Calculated properties

According to LAK on r2SCAN geometries, a Ga atom (bonded to 4 O; 3.49 Å from the defect) at an O vacancy (charge 0; the missing O was bonded to 2 In, 1 Ga and 1 Zn; nearest metals Zn at 1.8 Å, In at 1.9 Å, In at 2.7 Å, Ga at 3.3 Å and Ga at 3.5 Å) in amorphous InGaZnO₄ quenched at 270 K/ps (remark: such values missed their lab check; a learned potential made the glass; includes a lasting rearrangement of the glass) has a C_Q (e²qQ/h) of ⁷¹Ga of 21.6 MHz.

According to r²SCAN, the intrinsic stacking fault on (111) in Te1 Zn1 (F4̄3m) (3% compressive strain normal to the plane, including the work done against the constant normal stress) (remark: not checked against measurements) has a fault energy per unit area of 34.4 mJ/m².

According to r2SCAN+rVV10, the reaction Ru(tmm)(CO)3 → Ru(tmm)(CO)2* + CO* (Ru(tmm)(CO)3 = tricarbonyl(trimethylenemethane)ruthenium) on clean Ru(0001) (1.01 nm² periodic slab model) (remark: this method missed its lab check on barriers; an unconfirmed saddle) has an E_TS relative to the separated reactants of -3.94 eV.

At the HSE06 ΔSCF level, a Si atom (bonded to 4 Si at 2.31 to 2.47 Å; 0.0 Å from the defect's centre; 0.5 Å into the Si from the Si/SiO2 interface at the channel's upper face) at a Si dangling bond (backed by three Si) (charge -1; 0.5 Å into the Si from the Si/SiO2 interface at the channel's upper face) in a stack of HfO₂/nitrided-SiO₂ gate stack on Si(001) (remark: atoms' shifts narrowly missed their lab check; one small model of the interface; the frozen core made Si's shifts 12% too large in test molecules) shows a Si 2p core-level binding-energy shift ΔE_B from the average peak position inside the pristine silicon of -0.95 eV.

At the LDA level, wurtzite AlN co-doped with Zn (8.33% of cation sites) and Hf (8.33% of cation sites) ((0001) thin film under -3% biaxial strain, one quasirandom Al₄₀Zn₄Hf₄N₄₈ supercell) (remark: the same calculation in r2SCAN+rVV10 missed its lab check) shows an ε_xx^∞ (x ⊥ c) of 4.93 and an ε_zz^∞ (z ∥ c) of 5.30.

According to LAK on r2SCAN geometries, an O atom (bonded to 3 In and 1 Zn; 3.32 Å from the defect) at interstitial H (charge +1; as a hydroxyl; nearest metals Zn at 2.2 Å, Ga at 2.5 Å, In at 2.7 Å, In at 2.7 Å and In at 2.7 Å) in amorphous phase of In-Ga-Zn-O with 5:1:3 cation stoichiometry (remark: such values missed their lab check; a learned potential made the glass; the structure isn't a minimum in HSE06) has a ¹⁷O C_Q of 1.92 MHz.

According to ωB97M-V//ωB97X-D3(BJ), the gas-phase dissociation ScCl2(NCO)⁺ → ScCl(NCO)⁺ + Cl (remark: not checked against measurements) has an energy of dissociation at 0 K of 1.48 eV.

At the DD-r2SCAN level, F on C's site in C (Fd-3m) (net spin 0 μB at charge +1 and 1 μB at charge 0) shows a mass-weighted displacement ΔQ between charge states +1 and 0 of 0.84 amu^½ Å and a largest atomic displacement between the +1 and 0 charge states of 0.17 Å.

At the GGA-PBEsol level, the band of the O-H stretch of hydrogen-bonded OH bonded to two Al (the lower in wavenumber of 2 such; one mode per cell) at the reacting site after the step O-H* + O-MoF5* → (O)2MoF4* + HF (earlier: MoF6 binds at O-H and loses F as HF) on hydroxylated α-Al₂O₃(0001) (15.3 bridging OH/nm²) (slab model with a cell area of 1.4 nm²) (remark: not checked against measurements; the product may have lower forms; rough, from few k-points) shows a sum of the two in-plane components of the infrared intensity per cell of 470 km/mol.

At the HISS level, self-trapped holes (a peroxide at charge +2) in amorphous In-Zn oxide (In:Zn = 2:1) (on atoms within a few Å of an O site at the top of the valence band, originally bonded to Zn at 1.90 Å, Zn at 2.06 Å, In at 2.19 Å, In at 2.34 Å) (remark: a learned potential made the glass; not checked against measurements, and a related check on crystals missed; a single hole may be bound too weakly; one site in one model) shows a transition level ε(+1/+2) measured down from the CBM of 0.85 eV, a donor ionization energy (0/+1) of 2.10 eV, a transition level ε(+1/+2) measured from the VBM of 1.98 eV and a transition level ε(0/+1) measured from the VBM of 0.73 eV.

According to PBEsol (partly with r2SCAN force constants) + T-matrix and Boltzmann transport, B on Al's site in wurtzite AlN (P63mc) (neutral, 1e20 defects/cm³) (remark: the same calculation in r2SCAN missed its lab check) has a mean inverse phonon lifetime at 2 THz from defect-induced force-constant changes alone of 0.052 ns⁻¹, a mean inverse phonon lifetime at 3 THz from defect-induced force-constant changes alone of 0.37 ns⁻¹, a mean inverse phonon lifetime at 4 THz from defect-induced force-constant changes alone of 1.5 ns⁻¹, a mean inverse phonon lifetime at 6 THz from defect-induced force-constant changes alone of 11 ns⁻¹, a mean inverse phonon lifetime at 8 THz from defect-induced force-constant changes alone of 55 ns⁻¹ and a mean inverse phonon lifetime at 12 THz from defect-induced force-constant changes alone of 38 ns⁻¹.

At the GGA-PBEsol level, the H interstitial in monoclinic ZrO₂ (at the global minimum of its migration energy profile) (remark: not checked against measurements) shows a lowest principal value of the elastic dipole tensor for q = -1, E_F = E_VBM (positive = expansive) of -0.4 eV, a second-largest principal value of the elastic dipole tensor P_ij at q = -1 with the Fermi level at the valence band edge (positive sign for expansion) of 2.6 eV and a P_max(q = -1, E_F = E_VBM), largest eigenvalue of the elastic dipole tensor (positive = expansion) of 10.2 eV.